Calculations on a wurtzite-phase Al0.67Sc0.33N(0001) layer between two platinum (111) contacts held at the same potential (8 cation planes thick, ordered alloy with zigzag chains of the rarer cation, fcc Pt strained to fit the film, abrupt single-domain model, with 1 N removed and 1 O added for each outermost cation at its top interface, polarized away from the top interface) with RPBE on r²SCAN+rVV10 geometries (remark: not checked against measurements; includes any change in the interface's reconstruction) yield an energy change from the stoichiometric interface (relative to N2 and O2 at 0 K, uncorrected) of -3.22 eV per N replaced.